Calculated properties

1. Sr4Ti3O10 [I4/mmm]: r2SCAN enthalpy of formation -3.4 eV/atom
2. CdCN2(10-14) slab [R-3m], top layer N, then CdC, from the bulk band edges: r2SCAN electron affinity 2.8 eV
3. α-B, neutral boron vacancy (v_{B}), 18h site at (0.14, 0.86, 0.14), B-rich conditions: r2SCAN ΔEf 3.2 eV
4. SnZnCu2S4 [I-4], nitrogen-for-sulfur substitution (N_{S}): r²SCAN with HSE06 band edges number of singly occupied orbitals in the 0 charge state 1, number of singly occupied orbitals in the -1 charge state 0.00
5. K3P6N11 [P4132], silicon-for-nitrogen substitution (Si_{N}), 12d site (0.12, 0.2, 0.45): r²SCAN with HSE06 band edges zero-phonon line energy E_ZPL for capture of a hole by the defect with charge -1 2.80 eV, lattice relaxation energy for hole capture by the -1 charge state 0.70 eV, mean phonon energy ħω for hole capture at q = -1 89 meV, lower bound on the Huang–Rhys factor S for hole capture in charge state -1 7.9, classical barrier for nonradiative hole capture in charge state -1 1.57 eV, emission peak energy for radiative hole capture in charge state -1 2.10 eV
6. Pr3AsS5Cl2(010) slab [Cc], top layer 2 Cl, then 3 Pr, As and 2 S, from the bulk band edges: HSE06 (remark: 4f levels left out) ionization energy 6.2 eV
7. clinopyroxene ZnCaGe2O6 [C2/c], missing oxygen atom (v_{O}), Wyckoff position 8f (0.14, 0.26, 0.66), at the chemical potential limit most favorable to the defect: r²SCAN with HSE06 band edges (remark: further charges may be stable) E_f(q = +2, EF = E_VBM) -4.31 eV, E_f(q = +1, EF = E_VBM) -1.28 eV, E_f(q = 0, EF = E_VBM) 0.50 eV
8. Sr3Tl5 [Cmcm], (110) surface, ending in half a plane of Tl over Tl: r2SCAN surface energy per unit area 0.6 J/m2
9. AlCu7 [Fm-3m], neutral missing aluminum atom (v_{Al}), aluminum-rich environment: r2SCAN formation energy without structural relaxation 2.09 eV, Δμ_tot 0.0 μB
10. monoclinic ZrO2 [P21/c], complex of a calcium-for-zirconium substitution and a strontium-for-zirconium substitution (Ca_{Zr}–Sr_{Zr}): r2SCAN (remark: the host may rearrange around Ca_Zr–Sr_Zr(0)) metastable (0/−1) defect level above the top of the valence band 0.85 eV
11. Ta2CdBa3O9 [P-3m1], missing tantalum atom (v_{Ta}), at the allowed chemical potentials that minimize its formation energy: r²SCAN with HSE06 band edges E_f(q = +1, EF = E_VBM) 3.06 eV, E_f(q = 0, EF = E_VBM) 3.97 eV, E_f(q = -1, EF = E_VBM) 5.64 eV, E_f(q = -2, EF = E_VBM) 8.34 eV, E_f(q = -3, EF = E_VBM) 10.71 eV, E_f(q = -4, EF = E_VBM) 13.19 eV
12. Ga2BiS4(110) slab [P4/nnc], top layer a half layer of Bi, then S: r2SCAN energy of occupied surface states above the valence band maximum 0.19 eV, depth of empty surface states below the conduction band minimum 0.69 eV, mean in-plane tensile surface stress 0.0 N/m